orthorhombic digallium triselenide by r2SCAN => length of lattice vector a 3.857 Å, lattice parameter b 11.65 Å, c-axis length 5.631 Å
monoclinic NbOBrI2 in C2/m, substitutional Zr on the Nb site (Zr_Nb), 1 in 6 by r2SCAN+rVV10 => calculated max. energy gap near EF 0.868 eV, calculated energy separation between the highest filled and lowest empty states 0.000 eV
rhombohedral Ti4WAl2C3 in R3m, neutral vacancy on the Ti sublattice (V_Ti) (site 1 of 4), 40-atom cell by r2SCAN => density of states within about 0.4 eV of the Fermi energy 0.340 states/eV per atom
orthorhombic ordered Ca2Si0.5Ge0.5O4 in Cmmm by HLE17 => electron effective mass m* 0.58 m0
(001)-oriented cubic Zr3Al2O surface in P4132, 7.3 Å film by optPBE-vdW (remark: doubtful: it includes the strain energy of another functional's geometry) => specific surface energy 1.89 J/m^2
monoclinic ordered FeSi1.25Ge0.75 in C2 by PBEsol => formation energy from the elements -0.18 eV atom⁻¹
cubic K2VBr6 in Fm-3m by PBEsol (remark: without LO-TO splitting) => ω_max(Γ) 250 cm⁻¹
γ-molybdenum monocarbide, substitutional Mg on the Mo site (Mg_Mo), 1 in 18 by SCAN+rVV10 (remark: doubtful: it includes the strain energy of another functional's geometry) => substitution energy 3.50 eV